Computed values

## thermal Ru ALD (precursor: Ru(TMM)(CO)3, first reactant: O3, second reactant: H2, substrate: Ru(10-11)), doses: 10 Pa for 2 s then 100 Pa for 10 s then 100 Pa for 10 s, with 5 s purges, tmm: trimethylenemethane
a mean-field microkinetic model on rev-vdW-DF2 (worse than guessing on published processes) results
remark: this model missed its lab check; the model has no sink for the precursor's carbon, so any that stays limits growth; no sign that the precursor is stable; saturation is unsure, as dense layers rebuild the surface; the precursor may go on decomposing, so the real window may end far lower; the film may be impure
highest temperature of the ALD window (scanned from 50 to 400 °C): 400 °C

## thermal ALD of Ir on Ir(100) from Ir(EtCp)(cod), then O3, then H2, doses: 10 Pa for 2 s then 100 Pa for 10 s then 100 Pa for 10 s, with 5 s purges, cod: 1,5-cyclooctadiene
a mean-field microkinetic model on rev-vdW-DF2 (worse than guessing on published processes) results
remark: this model missed its lab check; the model has no sink for the precursor's carbon, so any that stays limits growth; no sign that the precursor is stable; the precursor may go on decomposing, so the real window may end far lower; the film may be impure; near this end, the outcome rests on a by-product's vapour pressure, which is very unsure; near this end, etching may be this functional's error
highest temperature of the ALD window (scanned from 50 to 400 °C): 350 °C